Computed values

MnFeGe (Pmmn), at 4 GPa by DFT-r2SCAN => magnetic moment 1.8 μ_B/atom